Simulation summary

When MnTlAs (No. 129) is calculated with r²SCAN, the G-modulus is 9 GPa and the Young's modulus of elasticity is 25 GPa.

When NaCdInBi2 (No. 10) is calculated with r2SCAN+rVV10, the G-modulus is 12 GPa and the Young's modulus of elasticity is 30 GPa.

When ordered Ag3AuTe1.5S0.5 (No. 5) is calculated with r2SCAN+rVV10, the G-modulus is 12 GPa and the Young's modulus of elasticity is 32 GPa.

We ran r2SCAN+rVV10 on MgSb2S4 (No. 12) and found that its G-modulus is 15 GPa and its Young's modulus of elasticity is 37 GPa.

When Ti3W4B8 (P42mc) is calculated with r²SCAN, the G-modulus is 237 GPa and the Young's modulus of elasticity is 565 GPa.

We ran r2SCAN+U on BiZn2FeO5 (P63/mmc) and found that its G-modulus is 43 GPa and its Young's modulus of elasticity is 117 GPa.

When Pd2Te (No. 62) is calculated with r²SCAN, the G-modulus is 16 GPa and the Young's modulus of elasticity is 47 GPa.

When Ni2Cu3 (No. 213) is calculated with r²SCAN, the G-modulus is 68 GPa and the Young's modulus of elasticity is 180 GPa.

When ZnV4O9 (P4/n) is calculated with r2SCAN+U, the G-modulus is 42 GPa and the Young's modulus of elasticity is 113 GPa.

We ran r²SCAN on Nb5Co3 (No. 229) and found that its G-modulus is 77 GPa and its Young's modulus of elasticity is 202 GPa.

When Co2NiGa4 (No. 139) is calculated with r²SCAN, the G-modulus is 71 GPa and the Young's modulus of elasticity is 184 GPa.

When Mn2CoPd2 (No. 139) is calculated with r²SCAN, the G-modulus is 65 GPa and the Young's modulus of elasticity is 170 GPa.

We ran r2SCAN+U on MnFe6In3GaTiO18 (No. 34) and found that its G-modulus is 70 GPa and its Young's modulus of elasticity is 187 GPa.

We ran r²SCAN on MgV2O5 (No. 63) and found that its G-modulus is 41 GPa and its Young's modulus of elasticity is 110 GPa.

We ran r2SCAN+rVV10 on Rh2PdPtIn2Sb2 (No. 6) and found that its G-modulus is 38 GPa and its Young's modulus of elasticity is 105 GPa.

When C10N2SeF6 (No. 4) is calculated with r2SCAN+D4, the G-modulus is 6 GPa and the Young's modulus of elasticity is 16 GPa.

We ran r2SCAN+rVV10 on CaBi(AsO4)Cl2 (P-1) and found that its G-modulus is 18 GPa and its Young's modulus of elasticity is 45 GPa.

We ran r²SCAN on TaRhCu (No. 63) and found that its G-modulus is 85 GPa and its Young's modulus of elasticity is 227 GPa.

We ran r²SCAN on Zr2TaSe (No. 129) and found that its G-modulus is 41 GPa and its Young's modulus of elasticity is 100 GPa.

We ran r²SCAN on FeZnP2 (No. 194) and found that its G-modulus is 42 GPa and its Young's modulus of elasticity is 109 GPa.

When Cu2MgIn2S5 (No. 8) is calculated with r²SCAN, the G-modulus is 25 GPa and the Young's modulus of elasticity is 67 GPa.

We ran r2SCAN+U on NaCu2ScF8 (No. 97) and found that its G-modulus is 44 GPa and its Young's modulus of elasticity is 112 GPa.

When CsCuGeS4 (P42/mnm) is calculated with r²SCAN, the G-modulus is 5 GPa and the Young's modulus of elasticity is 12 GPa.

When Mg5Nb3O12 (No. 161) is calculated with GGA-PBEsol, the G-modulus is 79 GPa and the Young's modulus of elasticity is 202 GPa.

When FeMoF7 (No. 74) is calculated with r2SCAN+U, the G-modulus is 19 GPa and the Young's modulus of elasticity is 46 GPa.

We ran r²SCAN on Y4RuCd (No. 216) and found that its G-modulus is 26 GPa and its Young's modulus of elasticity is 69 GPa.

When NiFe4W3O16 (No. 5) is calculated with r2SCAN+U, the G-modulus is 74 GPa and the Young's modulus of elasticity is 195 GPa.

When ScMn2Al (No. 139) is calculated with r²SCAN, the G-modulus is 52 GPa and the Young's modulus of elasticity is 128 GPa.

We ran r²SCAN on Zr4TaWTc4C5 (No. 99) and found that its G-modulus is 158.8 GPa and its Young's modulus of elasticity is 398 GPa.

We ran r²SCAN on YCo (No. 141) and found that its G-modulus is 27 GPa and its Young's modulus of elasticity is 72 GPa.

When hollandite KCr4O8 is calculated with r²SCAN, the G-modulus is 59 GPa and the Young's modulus of elasticity is 158 GPa.

When SrMnO3 (P63/mmc) is calculated with r2SCAN+U, the G-modulus is 97 GPa and the Young's modulus of elasticity is 242 GPa.